First-principles data

Calculations on a Ga atom (bonded to 4 O; 3.94 Å from the defect) at interstitial H (charge -1; as H on metal; nearest metals Zn at 1.6 Å, Zn at 1.7 Å, In at 2.6 Å, Ga at 2.9 Å and Zn at 3.2 Å) in amorphous indium gallium zinc oxide with an atomic ratio of In:Ga:Zn = 2:1:1 with DFT (r2SCAN) (remark: such values missed their lab check; a learned potential made the glass; usually not the lowest form at this charge; includes a lasting rearrangement of the glass) yield a ⁷¹Ga QCC (C_Q) of 21.1 MHz and a ηQ of 0.68.
With rev-vdW-DF2, we obtain for adsorbed O atom on Rh(211) a shortest O–Rh bond length between adsorbate and surface of 1.88 angstrom.
Calculations on reacted SiH2I2 (split into SiH2 (on O), I (on Zn) and I (on In)) on OH-terminated amorphous InGaZnO4 (6.9 OH nm⁻²) (θ = 0.86 nm⁻²) with r²SCAN on r²SCAN+rVV10 geometries (remark: one small patch, and a learned potential made the glass; the surface is metastable, as it has a lower form; other products may be lower) yield a change in vacuum level on adsorption (after minus before) of 1.06 eV.
Calculations on the gas-phase protolysis Ni(acac)2 + N2H4 → Ni(NH2NH)(acac) + Hacac (Hacac: acetylacetone (enol), acac: acetylacetonate) with collision-limit rate theory on ωB97M-V//ωB97X-D3(BJ) (ωB97X-V for some structures) (remark: this method missed its lab check on rates; no saddle was found, and the real rate may be far lower; a ground state's spin is unsure; needs a change of spin, so may be far slower) yield a log10 of an upper bound on the reaction probability per collision (100 °C, triplet path, high-pressure limit) of -11.0, a log10 of an upper bound on the reaction probability per collision (200 °C, triplet path, high-pressure limit) of -8.7, a log10 of an upper bound on the reaction probability per collision (300 °C, triplet path, high-pressure limit) of -7.1 and a log10 of an upper bound on the reaction probability per collision (400 °C, triplet path, high-pressure limit) of -6.0.